We ran rev-vdW-DF2 on CH3 adsorbed on Al/Co-terminated CoAl(110) precovered with 3.3 PF3 per nm² (0.91 nm² cell) and found that its d(C_ads–Co_surf), shortest is 2.17 Å, its d(C_ads–Al_surf), shortest is 2.18 Å and its maximum C-H bond length within the adsorbate is 1.12 Å.